DFT results

Crystal, Case, Method, Remark, (+5/+4) charge transition level above the VBM of amorphous HfO2 [eV]
O-deficient site (V_O) with added N close to the a-HfO2/a-SiO2 interface, "in the amorphous HfO2, 5.5 Å away from interface 1", HSE06, one site in one model; the passivant doesn't stay bonded at the defect; the defect moves or rebonds away from this site; includes a wider rearrangement of the stack; an unsure charge correction; this method missed its lab check, 1.85